Simulation summary

formula	space group	method	result
Co5NiO12	C2/m, #12	r2SCAN+U+rVV10	largest atomic magnetic moment 1.03 μ_B; Js 0.00 T; magnetic energy difference ΔE = E_other − EFM (lowest-energy other order) -17 meV per magnetic atom
Zr3Fe3Mn2Y4Sr4O24	P2_1/c, #14	r²SCAN	enthalpy of formation -3.1 eV atom⁻¹